Formula & Space group & Case & Functional & Remark & Result & experiment \\
\hline
CuS4Se4Zr4 & F-43m, cubic & - & r2SCAN meta-GGA & - & calculated E_gap 0.00 eV & - \\
CaO4Ta2 & Pmm2, orthorhombic & - & an optimally tuned hybrid with spin-orbit coupling & - & calculated E_gap 2.04 eV & - \\
BBaNaP2 & Fmmm, orthorhombic & - & r2SCAN meta-GGA & - & ΔH_f -0.65 eV per atom & - \\
LaBiO2I2 & P4mm & (103) surface & r2SCAN+D4 & - & surface energy σ 0.47 J m⁻² & - \\
Ba2Ac2Si2O9 & P21/c & - & r2SCAN meta-GGA & - & calculated E_gap 4.53 eV & - \\
HfO6Sr2Zr & P21/c, monoclinic & - & r2SCAN meta-GGA & - & static dielectric constant 32.1 & - \\
Bi29In31O & Cm, monoclinic & (0 0 1) slab & r2SCAN meta-GGA & - & r2SCAN molecular adsorption energy of H2O -0.54 eV & - \\
KTaO2 & P63/mmc & - & r2SCAN meta-GGA & - & mean atomic volume 12.5 Å³ per atom & - \\
Lu3Mg2GaHf2O12 & I41/acd & (001) surface & r2SCAN meta-GGA & may be polar & surface energy σ 1.56 J m⁻² & - \\
AlBe3CuO5 & R3m, rhombohedral & - & r2SCAN meta-GGA & - & calculated dE_g/d ln V 1.61 eV; pressure coefficient of the energy gap (dE_g/dp) -7.7 meV per GPa; calculated volume deformation potential of the minimum direct band gap 1.61 eV & - \\
In2S2Se & R-3m, rhombohedral & - & r2SCAN+rVV10 & - & shear elastic modulus 24 GPa; E 59 GPa & - \\
Mo2N4Pt2Ti3 & P-3m1, trigonal & (0001) slab, slab: large & r2SCAN meta-GGA & - & ΔE_H* (r2SCAN) -0.18 eV; r2SCAN-calculated adsorption energy E_ads for OH 0.23 eV; difference in adsorption energy (H minus OH) at the r2SCAN level -0.42 eV & - \\
TlSrVO5 & C2/c & - & r2SCAN meta-GGA & - & shear elastic modulus 27.5 GPa; E 74.3 GPa & - \\
C12GeSi11 & P3m1, trigonal & - & HSE06+D3 & - & net magnetization 0.00 Bohr magnetons per atom & - \\
zirconium nitride & R-3m, rhombohedral & - & r2SCAN meta-GGA & - & shear elastic modulus 162 GPa; E 403 GPa & ZrN (cubic rocksalt, Fm-3m): shear modulus = 157 GPa; ZrN (fcc, Fm-3m): Young's modulus = 510 GPa \\
B4BaHN5 & P21/c, monoclinic & - & r2SCAN meta-GGA & - & calculated E_gap 3.02 eV & - \\
BaN2O2Si2 & Pbcn, orthorhombic & - & HSE06 hybrid DFT & - & calculated E_gap 4.43 eV & BaN2O2Si2 (phase not stated): band gap = 6.6 eV \\
CrHfLiS4 & Imma, orthorhombic & (1 1 0) slab, slab: large & the study of adsorption in HSE06+D4 (starting from r2SCAN's structures) & - & ΔE_ads(CO) at the HSE06-D4 level -0.85 eV & - \\
FeNO4 & Pna21, orthorhombic & - & r2SCAN+U+rVV10 & - & largest local moment 3.59 μ_B; μ_0M 0.00 T; E(lowest non-FM order) − E(FM) -301 meV per magnetic atom & - \\
BeMg15P32SiSn15 & P-4, tetragonal & - & r2SCANh & - & crystallographic density D_x 3.40 g/cc; decomposition energy ΔE_d (compound minus competing phases) 11 meV atom⁻¹ & - \\
Al2MgN4Zr & P-3m1, trigonal & - & r2SCAN meta-GGA & - & shear elastic modulus 114 GPa; E 285 GPa & - \\
K5TeSe2 & I4/m & - & r2SCAN meta-GGA & - & crystallographic density D_x 3.00 g/cc; decomposition energy ΔE_d (compound minus competing phases) 20 meV atom⁻¹; E_coh per atom 2.66 eV per atom & - \\
Ag3HgO12Ru4 & R3m, rhombohedral & - & r2SCAN meta-GGA & - & crystallographic density D_x 7.17 g/cc; decomposition energy ΔE_d (compound minus competing phases) 40 meV atom⁻¹; E_coh per atom 4.21 eV per atom; total DOS at the Fermi energy 0.07 per eV per atom & - \\
Au6Mg9Pt & Pm-3m, cubic & (1 1 0) slab & RPBE & - & DFT (RPBE) adsorption energy for H* -0.17 eV & - \\